{"compound": "FeVTe3", "space_group": "P21/m", "method": "r2SCAN+rVV10", "3d orbital population per Fe atom (occupied states)": 6.6, "occupied Fe 3d band centre relative to EF [eV]": -3.46, "3d orbital population per V atom (occupied states)": 3.9, "occupied V 3d band centre relative to EF [eV]": -1.84, "5s orbital population per Te atom (occupied states)": 1.9, "occupied Te 5s band centre relative to EF [eV]": -11.38}
{"compound": "Ni2Pd4Cu3", "space_group": "C2/m", "method": "r2SCAN", "3d orbital population per Ni atom (occupied states)": 8.8, "occupied Ni 3d band centre relative to EF [eV]": -1.95, "4d orbital population per Pd atom (occupied states)": 9.4, "occupied Pd 4d band centre relative to EF [eV]": -2.83, "3d orbital population per Cu atom (occupied states)": 9.8, "occupied Cu 3d band centre relative to EF [eV]": -2.32}
{"compound": "tetragonal Ac1 O7 Ta2 Tl1", "space_group": "#123", "method": "r2SCAN", "6s orbital population per Tl atom (occupied states)": 1.9, "thallium 6s band centre (filled states only, valence band top at zero) [eV]": -2.74, "6p orbital population per Tl atom (occupied states)": 0.4, "thallium 6p band centre (filled states only, valence band top at zero) [eV]": -2.65, "6d orbital population per Ac atom (occupied states)": 1.0, "actinium 6d band centre (filled states only, valence band top at zero) [eV]": -2.69}
{"compound": "CaAlGe", "space_group": "P-6m2", "method": "r2SCAN", "3p orbital population per Al atom (occupied states)": 2.5, "occupied Al 3p band centre relative to EF [eV]": -3.59, "4s orbital population per Ge atom (occupied states)": 1.3, "occupied Ge 4s band centre relative to EF [eV]": -9.59, "4p orbital population per Ge atom (occupied states)": 3.6, "occupied Ge 4p band centre relative to EF [eV]": -3.25}
{"compound": "cubic Pd1 Rh1 Sc1 Sn1", "space_group": "#216", "method": "r2SCAN", "3d orbital population per Sc atom (occupied states)": 1.8, "occupied Sc 3d band centre relative to EF [eV]": -2.71, "4d orbital population per Rh atom (occupied states)": 8.5, "occupied Rh 4d band centre relative to EF [eV]": -2.52, "4d orbital population per Pd atom (occupied states)": 9.3, "occupied Pd 4d band centre relative to EF [eV]": -3.69}
{"compound": "Ca6RhPd5", "space_group": "Cmmm", "method": "r2SCAN", "4d orbital population per Rh atom (occupied states)": 9.0, "occupied Rh 4d band centre relative to EF [eV]": -1.53, "4d orbital population per Pd atom (occupied states)": 9.7, "occupied Pd 4d band centre relative to EF [eV]": -2.68}
{"compound": "Y2Ga3Sn3", "space_group": "Pmmm", "method": "r2SCAN", "4d orbital population per Y atom (occupied states)": 2.3, "occupied Y 4d band centre relative to EF [eV]": -2.75, "4s orbital population per Ga atom (occupied states)": 1.3, "occupied Ga 4s band centre relative to EF [eV]": -5.66, "4p orbital population per Ga atom (occupied states)": 1.9, "occupied Ga 4p band centre relative to EF [eV]": -3.28}
{"compound": "hexagonal C2 S1 Sb1 Sc4", "space_group": "#187", "method": "r2SCAN", "3d orbital population per Sc atom (occupied states)": 1.7, "occupied Sc 3d band centre relative to EF [eV]": -2.85, "2p orbital population per C atom (occupied states)": 3.5, "occupied C 2p band centre relative to EF [eV]": -2.11, "5s orbital population per Sb atom (occupied states)": 1.7, "occupied Sb 5s band centre relative to EF [eV]": -9.62}
{"compound": "rhombohedral La3 Sc3 Se8 Y1", "space_group": "#166", "method": "r2SCAN+rVV10", "4p orbital population per Se atom (occupied states)": 4.6, "occupied Se 4p band centre relative to EF [eV]": -4.42}
{"compound": "monoclinic Al8 Pt3 Sc3", "space_group": "#12", "method": "r2SCAN", "3d orbital population per Sc atom (occupied states)": 1.9, "occupied Sc 3d band centre relative to EF [eV]": -2.11, "5d orbital population per Pt atom (occupied states)": 9.0, "occupied Pt 5d band centre relative to EF [eV]": -4.33, "3p orbital population per Al atom (occupied states)": 2.3, "occupied Al 3p band centre relative to EF [eV]": -3.76}
{"compound": "tetragonal Cu1 Sb2 Sr1", "space_group": "#129", "method": "r2SCAN+rVV10", "3d orbital population per Cu atom (occupied states)": 9.8, "occupied Cu 3d band centre relative to EF [eV]": -3.15, "5s orbital population per Sb atom (occupied states)": 1.8, "occupied Sb 5s band centre relative to EF [eV]": -9.16, "5p orbital population per Sb atom (occupied states)": 4.0, "occupied Sb 5p band centre relative to EF [eV]": -2.46}
{"compound": "La3Ta2N6", "space_group": "I4/mmm", "method": "r2SCAN", "2p orbital population per N atom (occupied states)": 4.0, "occupied N 2p band centre relative to EF [eV]": -4.11}
{"compound": "monoclinic Ba5 Ge4", "space_group": "#12", "method": "r2SCAN", "5p orbital population per Ba atom (occupied states)": 6.0, "occupied Ba 5p band centre relative to EF [eV]": -14.27, "4s orbital population per Ge atom (occupied states)": 1.6, "occupied Ge 4s band centre relative to EF [eV]": -7.87, "4p orbital population per Ge atom (occupied states)": 3.7, "occupied Ge 4p band centre relative to EF [eV]": -1.74}
{"compound": "tetragonal Ac1 Ba1 Mn1 O4", "space_group": "#107", "method": "r2SCAN+U", "5f orbital population per Ac atom (occupied states)": 0.4, "occupied Ac 5f band centre relative to EF [eV]": -3.45, "2p orbital population per O atom (occupied states)": 5.0, "occupied O 2p band centre relative to EF [eV]": -3.38}
{"compound": "tetragonal silver indium selenide", "method": "r2SCAN+rVV10", "4d orbital population per Ag atom (occupied states)": 9.8, "silver 4d band centre (filled states only, valence band top at zero) [eV]": -3.25, "5s orbital population per In atom (occupied states)": 1.0, "indium 5s band centre (filled states only, valence band top at zero) [eV]": -6.37, "5p orbital population per In atom (occupied states)": 1.6, "4p orbital population per Se atom (occupied states)": 4.7}
{"compound": "orthorhombic cadmium telluride", "space_group": "#61", "method": "r2SCAN+rVV10", "4d orbital population per Cd atom (occupied states)": 10, "cadmium 4d band centre (filled states only, valence band top at zero) [eV]": -8.39, "5s orbital population per Te atom (occupied states)": 1.9, "tellurium 5s band centre (filled states only, valence band top at zero) [eV]": -10.77, "5p orbital population per Te atom (occupied states)": 5.1, "tellurium 5p band centre (filled states only, valence band top at zero) [eV]": -1.98}
{"compound": "orthorhombic B2 La1 Rh1 Ru1", "space_group": "#22", "method": "r2SCAN", "5d orbital population per La atom (occupied states)": 1.9, "occupied La 5d band centre relative to EF [eV]": -3.07, "4f orbital population per La atom (occupied states)": 0.2, "occupied La 4f band centre relative to EF [eV]": -2.19, "4d orbital population per Ru atom (occupied states)": 7.2, "occupied Ru 4d band centre relative to EF [eV]": -3.04}
{"compound": "monoclinic gadolinium hafnate", "space_group": "#12", "method": "r2SCAN", "2p orbital population per O atom (occupied states)": 4.9, "oxygen 2p band centre (filled states only, valence band top at zero) [eV]": -1.65}
{"compound": "rhombohedral Ba1 Pd1 Pt1 Sn1", "space_group": "#160", "method": "r2SCAN", "5s orbital population per Sn atom (occupied states)": 1.5, "occupied Sn 5s band centre relative to EF [eV]": -7.95, "5p orbital population per Sn atom (occupied states)": 3.1, "occupied Sn 5p band centre relative to EF [eV]": -3.11}
{"compound": "monoclinic Bi1 K3 S6 Y2", "space_group": "#12", "method": "r2SCAN+rVV10", "3p orbital population per S atom (occupied states)": 4.9, "sulfur 3p band centre (filled states only, valence band top at zero) [eV]": -1.55}
{"compound": "tetragonal Gd1 O8 V2 Y1", "space_group": "#119", "method": "r2SCAN", "3d orbital population per V atom (occupied states)": 2.9, "vanadium 3d band centre (filled states only, valence band top at zero) [eV]": -2.99, "2p orbital population per O atom (occupied states)": 4.8, "oxygen 2p band centre (filled states only, valence band top at zero) [eV]": -1.92}
{"compound": "orthorhombic B4 Mo1 Ti3 W2", "space_group": "#38", "method": "r2SCAN", "2p orbital population per B atom (occupied states)": 2.6, "occupied B 2p band centre relative to EF [eV]": -3.91}
{"compound": "triclinic C₂₂H₂₂N₄NiO₄", "space_group": "#2", "method": "r2SCAN+rVV10", "2p orbital population per N atom (occupied states)": 3.3, "nitrogen 2p band centre (filled states only, valence band top at zero) [eV]": -4.87, "1s orbital population per H atom (occupied states)": 0.6, "hydrogen 1s band centre (filled states only, valence band top at zero) [eV]": -6.14, "3d orbital population per Ni atom (occupied states)": 8.3, "nickel 3d band centre (filled states only, valence band top at zero) [eV]": -1.60}
{"compound": "orthorhombic Ce2 Pu1 S6", "space_group": "#71", "method": "r2SCAN", "3p orbital population per S atom (occupied states)": 4.4, "sulfur 3p band centre (filled states only, valence band top at zero) [eV]": -2.13}
{"compound": "ZrTa2P", "space_group": "Cmcm", "method": "r2SCAN", "4d orbital population per Zr atom (occupied states)": 3.1, "occupied Zr 4d band centre relative to EF [eV]": -2.00, "5d orbital population per Ta atom (occupied states)": 4.1, "occupied Ta 5d band centre relative to EF [eV]": -2.24, "3p orbital population per P atom (occupied states)": 3.6, "occupied P 3p band centre relative to EF [eV]": -4.99}
{"compound": "tetragonal Mg1 Ni2 O4", "space_group": "#141", "method": "r2SCAN+U", "3d orbital population per Ni atom (occupied states)": 8.0, "nickel 3d band centre (filled states only, valence band top at zero) [eV]": -3.79, "2p orbital population per O atom (occupied states)": 5.1, "oxygen 2p band centre (filled states only, valence band top at zero) [eV]": -3.70}
{"compound": "orthorhombic Bi1 La1 Rh3", "space_group": "#74", "method": "r2SCAN", "5d orbital population per La atom (occupied states)": 2.1, "occupied La 5d band centre relative to EF [eV]": -2.82, "4f orbital population per La atom (occupied states)": 0.3, "occupied La 4f band centre relative to EF [eV]": -1.88, "4d orbital population per Rh atom (occupied states)": 8.4, "occupied Rh 4d band centre relative to EF [eV]": -2.36}
{"compound": "Cu3ScSe3", "space_group": "R-3", "method": "r2SCAN", "3d orbital population per Cu atom (occupied states)": 9.8, "copper 3d band centre (filled states only, valence band top at zero) [eV]": -2.45, "3d orbital population per Sc atom (occupied states)": 1.8, "scandium 3d band centre (filled states only, valence band top at zero) [eV]": -3.24, "4p orbital population per Se atom (occupied states)": 4.9, "selenium 4p band centre (filled states only, valence band top at zero) [eV]": -4.11}
{"compound": "hexagonal Ag9 Sr2 Zn6", "space_group": "#191", "method": "r2SCAN", "4d orbital population per Ag atom (occupied states)": 9.9, "occupied Ag 4d band centre relative to EF [eV]": -5.08, "3d orbital population per Zn atom (occupied states)": 10, "occupied Zn 3d band centre relative to EF [eV]": -7.55}
{"compound": "triclinic C₁₆H₂₆O₂S₂", "space_group": "#2", "method": "r2SCAN+rVV10", "3p orbital population per S atom (occupied states)": 2.8, "sulfur 3p band centre (filled states only, valence band top at zero) [eV]": -4.34}
{"compound": "rhombohedral Ag2 Bi1 I6 Na1", "space_group": "#146", "method": "r2SCAN+rVV10", "4d orbital population per Ag atom (occupied states)": 9.9, "silver 4d band centre (filled states only, valence band top at zero) [eV]": -2.91, "6s orbital population per Bi atom (occupied states)": 2.0, "bismuth 6s band centre (filled states only, valence band top at zero) [eV]": -10.81, "6p orbital population per Bi atom (occupied states)": 2.3, "5p orbital population per I atom (occupied states)": 5.4}
{"compound": "tetragonal Ge1 Ni2 P1 Sr1", "space_group": "#107", "method": "r2SCAN", "3p orbital population per P atom (occupied states)": 4.0, "occupied P 3p band centre relative to EF [eV]": -4.17}